DFT results

[MACE-MPA-0 (machine-learned potential)] Pb2AlNbO6 (Pmm2): volume per atom = 13.0 Å3/atom
[MACE-MPA-0 (machine-learned potential)] Al3GaAs4 (P-43m), -0.75% biaxial strain in the (111) plane: volume per atom = 23.2 Å3/atom